Simulation summary

gas-phase reaction in which PH3 adds oxidatively to the acetylacetonato complex Rh(acac)(CO) to produce RhH(acac)(PH2)(CO), acac: acetylacetonate / ωB97X-D3(BJ) (remark: the bond is only partly broken in the product) / r_P–H (broken bond, product geometry) 1.73 Å / MBO of the broken P–H bond in the product 0.45 / r_Rh–P (new bond, product geometry) 2.32 Å / MBO of the newly formed Rh–P bond in the product 0.81 / r_Rh–H (new bond, product geometry) 1.59 Å / MBO of the newly formed Rh–H bond in the product 0.56